Computed values

* OH-terminated amorphous SiO2 (4.1 OH nm⁻²), reaction (O)2Si(SiCl3)Cl* + H2O → (O)2Si(SiCl3)(OH)* + HCl (co-reactant's ligand exchange; following O-H* + Si2Cl6 → O-Si(SiCl3)Cl2* + HCl and then O-H* + O-Si(SiCl3)Cl2* → (O)2Si(SiCl3)Cl* + HCl; the grafted Si is bonded to two O of the surface; SiCl3 = trichlorosilyl), 1.45 nm² cell: transition-state theory on HSE06-D3(BJ)//r²SCAN+rVV10 with a ωB97M-V cluster correction (remark: r2SCAN+rVV10 missed its lab check on barriers; a higher saddle may lie on the way; one patch of a glass that a learned potential made) log10 of the rate of crossing the barrier in s⁻¹ (from the gas at 1 Torr, per free site, 100 °C) -3.1, log10 of the rate of crossing the barrier in s⁻¹ (from the gas at 1 Torr, per free site, 200 °C) -2.2, log10 of the rate of crossing the barrier in s⁻¹ (from the gas at 1 Torr, per free site, 300 °C) -1.6, log10 of the rate of crossing the barrier in s⁻¹ (from the gas at 1 Torr, per free site, 400 °C) -1.2, log10 of the rate constant of crossing the barrier in s⁻¹ (from the adsorbed state, 100 °C) 1.0, log10 of the rate constant of crossing the barrier in s⁻¹ (from the adsorbed state, 200 °C) 3.1
* H-Ge(100) surface (2×1, 1 H on each dimer atom), etch step (*Ge)2(*GeH)Ge(OH) + H2O(g) → (*Ge)(*GeH)Ge(OH)2 + *GeH (H2O breaking the Ge-Ge back bond), 1.28 nm² cell: transition-state theory on r²SCAN+rVV10 (remark: this method missed its lab check on barriers) log10 of the rate of crossing the barrier in s⁻¹ (from the gas at 1 Torr, per free site, 25 °C) -16.7, log10 of the rate of crossing the barrier in s⁻¹ (from the gas at 1 Torr, per free site, 250 °C) -8.9, log10 of the rate of crossing the barrier in s⁻¹ (from the gas at 1 Torr, per free site, 600 °C) -4.6, log10 of the rate constant of crossing the barrier in s⁻¹ (from the adsorbed state, 25 °C) -14.6, log10 of the rate constant of crossing the barrier in s⁻¹ (from the adsorbed state, 250 °C) -3.7, log10 of the rate constant of crossing the barrier in s⁻¹ (from the adsorbed state, 600 °C) 2.2